Within DFT (r2SCAN), one Cl atom captured by the Ta monovacancy in Ta2AlC (P6_3/mmc, no. 194) (Cl adjacent to 3 Al and 1 Ta) (remark: not checked against measurements) is found to have a binding energy of interstitial chlorine to the vacancy excluding ZPE (positive for attraction) of 1.65 eV and an E_b of interstitial Cl to the vacancy (with ZPE, E_b > 0 for attraction) of 1.66 eV.
Within r2SCAN on r2SCAN+rVV10 geometries, one triplet O2 molecule in amorphous phase of Hf2Si2O5N2 (at one cell's bottleneck, in a ring of 6 Si, 4 N and 2 O atoms, centred 2.14 Å from the nearest atom of the undisturbed glass, closest contact O to O 2.30 Å) (remark: not checked against measurements; a learned potential made the glass; the search can miss sites where the gas takes an electron or reacts; for the intact gas, which may also react with the glass) is found to have a permeation activation energy E_P (maximum along the most favorable pathway through the glass, measured from the free gas) of 2.11 eV and a migration energy E_m (deepest site to the peak of the lowest-barrier path across the glass) of 1.79 eV.
A surface Ti atom (bonded to 5 N, and to Si of the adsorbate; 0.1 Å below the adsorbate-free surface's top heavy atom) beside reacted SiI4 (split into I3Si (on Ti) and I (on Ti)) on bare TiN (100) substrate (at a coverage of 0.86/nm²) was studied in RPBE ΔSCF on r2SCAN+rVV10 geometries (remark: its lab check passed, but had no case like this; other products may be lower), where its ΔE_B(Ti 2p3/2) relative to the substrate line equals -0.03 eV.
Within r2SCAN ΔSCF on r2SCAN+rVV10 geometries, an F atom (in F5W; bonded to W; F-W 1.89 Å) of the adsorbed product of the step WF6 → WF5* + F* on bare InAs (110) substrate (at a coverage of 0.64/nm²) (remark: its lab check passed, but had no case like this; the product may have lower forms; less sure, as electrons probably drifted into a level that the hole pulls down) is found to have a F 1s binding energy (referenced to the vacuum level of the adsorbate-free surface, calibrated to one measured line) of 689.08 eV.
The recoil ejection of Pd from the surface of clean Pd(111) (0.79 nm² cell at 0 K, one run after an energy transfer of 5.729 eV knocks the outermost Pd outward along the normal, initially 9 Pd–Pd bonds to the surface) was studied in r2SCAN molecular dynamics, where its outward normal displacement of Pd at t = 159.88 fs equals 3.51 angstrom and its outward normal displacement of Pd at t = 207.88 fs equals 4.05 angstrom.
gaseous BEtCl2 (name: dichloro(ethyl)borane) was studied in G0W0@ωB97X-D3(BJ)//ωB97X-D3(BJ), where its IE of occupied level 1, numbered from the top with degenerate levels merged equals 11.6 eV, its IE of occupied level 2, numbered from the top with degenerate levels merged equals 12.1 eV, its IE of occupied level 3, numbered from the top with degenerate levels merged equals 12.8 eV, its IE of occupied level 4, numbered from the top with degenerate levels merged equals 13.0 eV, its IE of occupied level 5, numbered from the top with degenerate levels merged equals 13.5 eV and its IE of occupied level 6, numbered from the top with degenerate levels merged equals 13.5 eV.
Within LAK with a full core hole on r2SCAN geometries, an O atom (neighbours Ga at 1.82 Å (which has 4 O), Zn at 1.97 Å (4 O), In at 2.07 Å (5 O)) in amorphous In-Ga-Zn-O (In:Ga:Zn = 3:2:1) (pristine, quenched model 2, 1 eV broadening, energies calibrated against the measured ZnO peak) (remark: not checked against measurements; a learned potential made the glass) is found to have an O K-edge absorption cross section at the 1st of 2 peaks of 1.16 Mb and an O K-edge XAS intensity at the top of peak 2 of 2 (as a cross section) of 0.35 Mb.
Within DFT (r2SCAN), B on C's site next to S on C's site in 4H-SiC (P63mc) (4H polytype, charge 0, C1 but nearly Cs symmetry) is found to have an average distance between the defect B atom and 4 neighboring Si atoms of 1.901 angstrom and a net integrated spin magnetization of 1 μ_B.
An unsupported 0.22-nm-thick nanosheet with (0001) faces, made of TaSi2 (P6_222, no. 180) (1 monolayer, 300 K, transport along [10-10]) was studied in DFT (r2SCAN) (remark: not checked against measurements; the relaxation wasn't fully converged; magnetic here, unlike the bulk, perhaps spuriously; the density wasn't fully converged), where its conductance per unit width in the ballistic limit equals 4.29 G₀/nm, its ballistic electrical conductance divided by cross-section area equals 1.52 ×10¹⁵ S/m², its Sharvin conductance per unit area relative to the bulk value equals 4.28, its conductivity relative to bulk at the same constant relaxation time equals 5.92 and its relative contribution of the majority spin channel to the total ballistic conductance equals 29 %.
Within rev-vdW-DF2, CH3C(CH)N* on NiSi(010) (Ni/Si termination, cell with b < a < c) is found to have a shortest C–Si bond length between adsorbate and surface of 1.89 angstrom, a shortest C–Ni bond length between adsorbate and surface of 2.17 angstrom, a shortest N–Si bond length between adsorbate and surface of 1.79 angstrom, a r(C–H) within the adsorbate of 1.10 angstrom, a largest C-C bond length inside the adsorbate of 1.51 angstrom and a r(C–N) within the adsorbate of 1.39 angstrom.
Within HSE06 ΔSCF on r2SCAN geometries, an In atom (with a share of the trapped electrons; neighbours O at 2.15, 2.22, 2.25 and 2.49 Å; nearest metal Zn at 2.61 Å; 2.44 Å from the defect) at an O vacancy holding one H (charge -1; as H on metal; the missing O was bonded to 2 In and 2 Zn; nearest metals Zn at 1.8 Å, In at 2.3 Å, In at 2.4 Å, Zn at 2.7 Å and Zn at 3.6 Å) in amorphous In-Zn oxide (In:Zn = 1:5) (remark: not checked against measurements; a learned potential made the glass; it may ionize in a larger cell; metals trap two of the electrons, and in HSE06 such forms are almost never as stable as charge +1; without the cell's charged background, about 0.2 eV higher per unit of positive charge) is found to have an In 3d core-level shift (CLS) from the mean In binding energy in the pristine film of -0.63 eV.
Within rev-vdW-DF2, the band of the antisymmetric Mo-O stretch of O bonded to Mo (one mode per cell) at the reacting site after the step O-H* + O-MoO2Cl* → (O)2MoO2* + HCl (earlier: MoO2Cl2 binds at O-H and loses Cl as HCl) on Si(100)-(2×1) with coadsorbed OH and H (one pair per dimer, all OH along one edge of the dimer row) (in-plane cell area of 1.2 nm²) (remark: not checked against measurements; the product may have lower forms) is found to have an IR intensity per cell from the dynamic dipole normal to the surface of 55 km/mol.
A Si atom (bonded to 1 H at 1.45 Å, 1 O at 1.66 Å and 2 Si at 2.34 to 2.36 Å; bonded to the added H; 0.7 Å into the Si from the interface) at a regular Si-Si bond with added 2 H (charge 0; 1.2 Å into the amorphous SiO2 from the interface) in a stack of SiO2 on Si(001) was studied in r2SCAN ΔSCF on HSE06 geometries (remark: atoms' shifts narrowly missed their lab check; one small model of the interface; the frozen core made Si's shifts 12% too large in test molecules), where its Si 2p binding energy minus its mean over interior atoms of the silicon without the defect equals 0.97 eV.
Within PW6B95-D3(BJ)//ωB97X-D3(BJ), the reactant complex of the gas-phase reaction Hf(CH3O)3Cp + SiH(OSiH3)3 → HfH(CH3O)2Cp + Si(OCH3)(OSiH3)3 (singlet; second reactant: a molecular model of a hydride; surface modeled: silica) (remark: not checked against measurements) is found to have a H − H(separated reactants) at 298 K of -64.8 kJ/mol.
Within DD-r2SCAN, Mo on Ti's site in rutile TiO2 (P42/mnm) (net spin 0 μB at charge +2 and 1 μB at charge +1) (remark: depends on the cell's size; such values missed their lab check) is found to have a vertical emission energy for recombination of a conduction band electron with the defect in charge state +2 of 0.20 eV and a vertical absorption energy for exciting an electron from the defect at charge +1 to the conduction band of 2.29 eV.
Interstitial Cu at the Te core of the 30° Shockley partial in CdTe (F-43m) (Burgers vector 1/6⟨112⟩, line along ⟨110⟩, glide plane (111), lowest core structure found, one defect per 18.5 Å of line) was studied in HSE06 on r2SCAN geometries (remark: the same calculation in r2SCAN missed its lab check in Si; includes the potential of a charged line, which depends on the cell), where its binding energy to the dislocation in charge state +1 (positive = attractive) equals 1.23 eV.